Computed values

Formula & Space group & observed & Functional & Remark & Formation energy [eV per atom] \\
\hline
Ag$_{6}$BiNi$_{3}$Sn$_{2}$ & P3m1 & - & PBEsol & - & 0.06 \\
Mo$_{2}$B (dimolybdenum boride) & P$\bar{3}$1m & Mo2B (tetragonal, I4/mcm): formation enthalpy = -106.8 kJ/mol, or -0.369 eV/atom & PBEsol & - & -0.14 \\
Ga$_{2}$GeS$_{4}$ & C2/m & - & r2SCAN & - & -0.49 \\
Cr$_{2}$NiZn & P4/mmm & - & HSE06 & doubtful: it includes the strain energy of another functional's geometry & 0.12 \\
Au4AlGa & Pmc21 & - & SevenNet-0 (machine-learned potential) & - & -0.25 \\
GaO$_{6}$V$_{2}$ & C2/m & - & optB88-vdW & doubtful: it includes the strain energy of another functional's geometry & -2.39 \\
AgAu$_{3}$Mg$_{2}$Zn$_{10}$ & Cm & - & HSE06 & - & -0.17 \\
C26H16S2 & P2/c & - & rVV10 & - & -0.06 \\
Cs$_{2}$H$_{6}$LiMn & P$\bar{3}$m1 & - & r2SCAN+rVV10 & - & -0.33 \\
CuSe$_{2}$Y & C2/m & - & r2SCAN & - & -1.44 \\
ZnSnO3 & R-3c & - & MACE-MPA-0 (machine-learned potential) & - & -1.66 \\
Cr4ZrSe8 & P-3m1 & - & r2SCAN & doubtful: it includes the strain energy of another functional's geometry & -0.89 \\
Ta3Ni4 & I4/mmm & - & OFR2 & doubtful: it includes the strain energy of another functional's geometry & -0.28 \\
CaInSn$_{4}$ & Immm & - & PBEsol & - & -0.28 \\
CuAlTe$_{2}$ (copper aluminum telluride) & Pm & - & rev-vdW-DF2 & - & -0.27 \\
Cu$_{4}$GeO$_{4}$SiTe$_{4}$Zn$_{2}$ & Amm2 & - & r2SCAN & - & -0.58 \\